{"compound": "Sr2Cu2SbAs", "space_group": "P-6m2", "system": "121Sb Mössbauer spectrum", "method": "r2SCAN", "δ_IS (Sb, rel. to InSb) [mm/s]": 2.09, "Sb quadrupole interaction eQV_zz [mm/s]": 0.14, "main component V_zz of the EFG tensor at Sb [×10²¹ V/m²]": -0.33, "EFG asymmetry parameter η at the Sb site": 0.00}
{"compound": "NbSrSbO6", "space_group": "P-31c", "system": "121Sb nuclear gamma resonance (NGR) spectrum", "method": "r2SCAN", "δ_IS (Sb, rel. to InSb) [mm/s]": 8.08, "Sb quadrupole interaction eQV_zz [mm/s]": -0.41, "main component V_zz of the EFG tensor at Sb [×10²¹ V/m²]": 0.94, "EFG asymmetry parameter η at the Sb site": 0.00}
{"compound": "Sr5SiSb2", "space_group": "Pnma", "system": "121Sb nuclear gamma resonance (NGR) spectrum", "method": "r²SCAN+rVV10", "δ_IS (Sb, rel. to InSb) [mm/s]": 1.40, "Sb quadrupole interaction eQV_zz [mm/s]": -2.08, "main component V_zz of the EFG tensor at Sb [×10²¹ V/m²]": 4.74, "EFG asymmetry parameter η at the Sb site": 0.92}
{"compound": "Al2SbTe4", "space_group": "P4/nnc", "system": "121Sb nuclear gamma resonance (NGR) spectrum", "method": "r²SCAN+rVV10", "δ_IS (Sb, rel. to InSb) [mm/s]": -5.91, "Sb quadrupole interaction eQV_zz [mm/s]": 10.49, "main component V_zz of the EFG tensor at Sb [×10²¹ V/m²]": -23.9, "EFG asymmetry parameter η at the Sb site": 0.00}